Computed values

At the optB88-vdW//rev-vdW-DF2 level, AlH(CH₃)₂(ads) → Al(CH₃)₂(ads) + H(ads) over Cp-precovered (2.4 per nm²) Al/Ni-terminated NiAl(110) (periodic surface cell of 1.64 square nanometres) (remark: the same calculation in rev-vdW-DF2 missed its lab check on clean surfaces' barriers; the layer rearranges into a higher form than its reference, and a lower one may exist; the search may have missed a lower arrangement of the layer; the clean surface's cell may differ in width) shows an energy of the transition state less that on the clean surface, both relative to the gas of 0.09 eV. According to r2SCAN-D4/SMD//B3LYP-D4, the aqueous cleavage of the Si-N bond of Si(SiH3)2(NH2)-NHSiH3 (a cluster model of silicon-rich nitride) by water (helped by H3PO4) (3 additional explicit water molecules, 1 M etchant, associative mechanism) (remark: this method missed its lab check; probably overstates the barrier, as another protonated group would leave first; ωB97M-V's Si-N barriers are far below those from measured etch rates) has a Gibbs energy barrier at 25 °C (largest rise from the reactants or any minimum reached first) of 39.2 kJ/mol and a log10 of the Eyring rate per bond in s⁻¹ (25 °C, 1 mol/L of etchant) of 5.9. According to G0W0@ωB97X-D3(BJ)//ωB97X-D3(BJ), gaseous Nb(O)Me3 (name: trimethyloxoniobium) (remark: not checked against measurements) has a binding energy of occupied level 1 (counted from the highest, with levels of like energy grouped) of 10.3 eV, a binding energy of occupied level 2 (counted from the highest, with levels of like energy grouped) of 10.6 eV, a binding energy of occupied level 3 (counted from the highest, with levels of like energy grouped) of 12.1 eV, a binding energy of occupied level 4 (counted from the highest, with levels of like energy grouped) of 12.1 eV, a binding energy of occupied level 5 (counted from the highest, with levels of like energy grouped) of 13.8 eV and a binding energy of occupied level 6 (counted from the highest, with levels of like energy grouped) of 14.2 eV. At the HSE06 level, a Zn atom occupying a Sn lattice site (ZnSn) in tetragonal rutile SnO₂ (charge -1, spin 1/2, about Cs symmetry, nucleus: Zn with 6 O at 2.01 to 2.28 Å, part of the defect, 2.28 Å from the atom with the most spin) (remark: the isotropic part lacks core polarization) shows an isotropic ⁶⁷Zn hyperfine coupling a of -4.56 MHz and an axial ⁶⁷Zn hyperfine coupling b (A∥ = a + 2b) of -0.20 MHz. At the harmonic transition-state theory on r2SCAN+rVV10//rev-vdW-DF2 level, iodine transfer from SiClI* to the Sc/Si-terminated ScSi(010) surface (c < a < b axis convention) to give SiCl* and I* (remark: the same calculation in rev-vdW-DF2 missed its lab check on barriers; a bond is so stretched that an adsorbate may be little more than its pieces) shows a log10 of the backward rate constant in s⁻¹ (300 °C, per site at unit coverages) of -3.7. At the rev-vdW-DF2 level, Si-terminated NiSi₂(111) with 15.6 Si per nm² preadsorbed plus adsorbed atomic O (periodic surface cell of 1.15 square nanometres) shows a net Bader charge on the adsorbate of -1.63 e, a work function change on adsorption of -0.01 eV and a highest harmonic wavenumber of the adsorbate of 761 cm-1. According to r2SCAN on HSE06 geometries, Sc on Ga's site next to interstitial F in wurtzite GaN [P63mc] (charge 0, spin 1/2, about Cs symmetry, nucleus: Ga with 4 N at 1.95 Å, 1.95 Å from the atom with the most spin, mean of 2 alike) (remark: this charge is never the stable one) has a quadrupole coupling eQVzz/h of ⁶⁹Ga of 16.8 MHz and a net spin on the atom (in its Voronoi cell) of -0.008 electrons. At the optB86b-vdW on r2SCAN geometries level, Re diffusing interstitially in orthorhombic TiSi [Pnma] (b < c < a) (remark: not checked against measurements) shows a migration barrier (along [010]) of 1.07 eV, a migration barrier (in all three dimensions) of 1.52 eV, a solution energy at the highest saddle (against bulk Re) of 6.00 eV, an energy of the true interstitial above the lowest form, where it takes a host atom's site of 0.24 eV and a migration barrier as a true interstitial, never resting on a host atom's site of 0.83 eV. According to LAK on r2SCAN geometries, a Zn atom (bonded to 4 O; 3.76 Å from the defect) at an O vacancy (charge 0; the missing O was bonded to 1 In and 3 Zn; nearest metals In at 2.1 Å, Zn at 2.2 Å, Zn at 2.5 Å, Zn at 2.7 Å and Zn at 3.1 Å) in amorphous In-Zn mixed oxide with a molar In-to-Zn ratio of 1:5 (remark: such values missed their lab check; a learned potential made the glass; it may ionize in a larger cell) has a quadrupole coupling C_Q of ⁶⁷Zn of -18.4 MHz. At the PBEsol level, antipolar Pbca-HfO₂ with 6.25% of the host cations replaced by tin (coherent with the (001) plane of the polar phase at 0% biaxial strain, in its own most stable orientation, one SQS supercell (Hf₃₀Sn₂O₆₄)) (remark: not checked against measurements) shows a shortest edge of the pseudocubic cell of 4.996 Å, a middle edge of the pseudocubic cell of 5.017 Å and a longest edge of the pseudocubic cell of 5.234 Å. At the LAK on r2SCAN geometries level, an In atom (bonded to 5 O; 3.36 Å from the defect) at interstitial H (charge +1; as a hydroxyl; nearest metals In at 2.6 Å, In at 2.6 Å, In at 2.9 Å, In at 3.4 Å and In at 3.5 Å) in amorphous In-Zn oxide (In:Zn = 2:1) (remark: such values missed their lab check, which had only other elements; a learned potential made the glass; the sign means little, as η is near 1) shows a quadrupole coupling C_Q of ¹¹⁵In of -138 MHz. According to PBEsol + harmonic transition-state theory on rescaled r2SCAN geometries and vibrations, I diffusing interstitially in cubic RhAl [Pm3̄m] (exposed to HI and H₂ at 1 bar each, extrapolated from infinite dilution, ignoring compound formation) (remark: not checked against measurements; the small cell strains the interstitial, raising its energy; the small cell strains the saddle, raising its energy) has a log10 of the permeability in atoms/(m s) (100 °C) of -150.4, a log10 of the permeability in atoms/(m s) (400 °C) of -75.9 and a log10 of the permeability in atoms/(m s) (800 °C) of -41.3. According to r²SCAN, the bound I–vacancy pair, with the vacancy on the Ta site, in cubic TaC [Fm3̄m] (I adjacent to 6 C) has a vibrational energy ħω of I in the fixed host (lowest of three modes) of 22 meV, a vibrational energy ħω of I in the fixed host (middle of three modes) of 22 meV and a vibrational energy ħω of I in the fixed host (highest of three modes) of 22 meV. At the detailed balance with unit sticking on optB88-vdW//rev-vdW-DF2 level, the CF₃C(O)CCOH adsorbate on Rh(100) (remark: the same calculation in rev-vdW-DF2 missed its lab check on binding energies) shows a log10 of the desorption rate constant in s⁻¹ (200 °C) of -26.8, a log10 of the desorption rate constant in s⁻¹ (300 °C) of -18.6 and a log10 of the desorption rate constant in s⁻¹ (400 °C) of -12.9. At the r2SCAN with half a core hole level, an O atom (of a hydroxyl; neighbours Zn at 1.91 Å (which has 4 O), Zn at 2.01 Å (4 O), Zn at 2.09 Å (5 O); H at 0.993 Å; 0.99 Å from the defect) at interstitial H (charge +1; as a hydroxyl; nearest metals Ga at 2.3 Å, Zn at 2.4 Å, Zn at 2.4 Å, Ga at 2.7 Å and Zn at 2.7 Å) in a-InGaZnO (In:Ga:Zn = 1:3:2) (1 eV broadening applied, energy calibrant: measured ZnO peak) (remark: such values missed their lab check; a learned potential made the glass) shows an onset of the O K-edge absorption (where the cross-section reaches 0.25 Mb) of 534.02 eV, a centroid of the O K-edge absorption (over 528 to 548 eV) of 540.84 eV, a peak energy of the O K-edge absorption (1st of 3 peaks) of 538.2 eV, a peak energy of the O K-edge absorption (2nd of 3 peaks) of 542.2 eV and a peak energy of the O K-edge absorption (3rd of 3 peaks) of 546.7 eV. At the RPBE level, Ni-vacancy-assisted migration of Ni-site In in Ni (path: the lowest for long-range travel) (remark: this method missed its lab check) shows a migration volume (positive if pressure raises the barrier) of 2.0 Å³, a slope of the migration barrier with tensile biaxial strain in the (111) plane (minimum over orientations) of -43 meV/%, a slope of the migration barrier with tensile biaxial strain in the (111) plane (maximum over orientations) of -21 meV/%, a slope of the migration barrier with tensile strain under uniaxial stress along [100] (minimum over orientations) of -82 meV/% and a slope of the migration barrier with tensile strain under uniaxial stress along [100] (maximum over orientations) of 45 meV/%. At the r2SCAN+rVV10 level, the etch step (*N)Si(OH)3 + H2O(g) → *NH + Si(OH)4(g) (H2O breaking the last Si-N back bond, with a neighbouring group of the surface as the proton's relay; once the site has reacted with 2 H2O) on amorphous Si₃N₄ with NH₂ and NH surface densities of 4.3 and 4.3 nm⁻² (at the silicon atom originally bound to oxygen at 1.63, 1.64 and 1.64 Å and to nitrogen at 1.71 Å, with the 1.71 Å bond being cleaved, 1.16 nm² slab model) (remark: its edge-sharing tetrahedra may be unusually reactive; one patch of a glass that a learned potential made; one site of one small amorphous model; the surface is metastable, as it has a lower form) shows a length of the new N-H bond in the product (shorter of two) of 1.01 Å and a length of the new N-H bond in the product (longer of two) of 1.01 Å. According to r²SCAN, H interstitial in amorphous Ga-Sn-Zn-O (Ga:Sn:Zn = 1:2:4) (charge +1 (hydroxyl), O–Zn bond length 2.11 Å, O–Sn 2.12 and 2.27 Å, H to next O 1.87 Å) (remark: a learned potential made the glass; this method's wavenumbers just missed their lab check) has a harmonic O-H stretch wavenumber of 3332 cm-1, a O-H bond length of 0.987 Å and a Bader charge of H of 0.62 e. At the HSE06 ΔSCF on r2SCAN+rVV10 geometries level, a Cl atom (bonded to Zr; one of 2 alike) of intact adsorbed ZrCl4 on fluorinated m-HfO₂(001) with 7.6 bridging F/nm² (areal coverage of 0.95 per square nanometer) (remark: its lab check passed, but had no case like this; one of several forms of this termination; the surface is metastable, as it has a lower form) shows a core-level Cl 2p3/2 binding energy (from the vacuum level of the adsorbate-free surface, calibrated to one measured line) of 204.29 eV. At the PBE0-D3(BJ)//ωB97X-D3(BJ) level, the gas-phase reaction Mo(N(CH3)2)4 + C6H5OH → Mo(OC6H5)(N(CH3)2)3 + HN(CH3)2 (second reactant: a molecular model of a phenolic hydroxyl; surface modeled: an oxidised carbon mask, or a resist) (remark: not checked against measurements) shows a reaction enthalpy at 298 K of -24.1 kJ/mol. According to r2SCAN + Kubo-Greenwood on PBEsol geometries, O atoms randomly occupying interstitial sites in cubic Ni₃Al [Pm3̄m] (concentration of 5.8 per 100 lattice sites, magnetic moments initialized parallel, no lattice vibrations, isotropic average) (remark: not checked against measurements; any ferromagnetism of this host is weak, and may not be real; this functional tends to overestimate metals' moments) has a residual resistivity of one spin channel alone (spin parallel to the starting moments) of 280 μΩ cm and a residual resistivity of one spin channel alone (spin antiparallel to the starting moments) of 220 μΩ cm. At the LDA level, polar orthorhombic (Pca21) Hf0.5Zr0.5O2 with Al on 12.5% of the cation sites and Mo on 6.25% of the cation sites (stress-free, one quasi-random Hf13Zr13Al4Mo2O64 cell, uniform polarization reversal with the polar and spacer layers swapping roles) (remark: not checked against measurements) shows an energy of the reversed state relative to the start, with the dopants left in place of -15.7 meV per formula unit and a spontaneous polarization (half the charge switched along c) of 41.7 μC/cm². According to HSE06 ΔSCF on r2SCAN geometries, a Ga atom (neighbours O at 1.85, 1.86 and 1.97 Å; H at 1.52 Å; nearest metal Ga at 2.99 Å; 1.52 Å from the defect) at interstitial H (charge -1; as H on metal; nearest metals Ga at 1.5 Å, Ga at 2.6 Å, Ga at 2.7 Å, In at 2.8 Å and Ga at 3.1 Å) in amorphous In-Ga mixed oxide with a molar In-to-Ga ratio of 1:5 (remark: not checked against measurements; a learned potential made the glass; usually not the lowest form at this charge; includes a lasting rearrangement of the glass; without the cell's charged background, about 0.2 eV higher per unit of positive charge) has a core-level Ga 2p binding-energy shift (relative to its element's mean in the defect-free film) of -0.43 eV. At the PW6B95-D3(BJ) on a saddle from the learned potential OrbMol-v2 level, the gas-phase silylation Pt(CH3)3Cp + SiH4 → Pt(SiH3)(CH3)2Cp + CH4 (remark: not checked against measurements; DFT didn't confirm this saddle) shows a transition-state electronic energy relative to the separated reactants (singlet path, step 2 of 2) of 114.8 kJ/mol.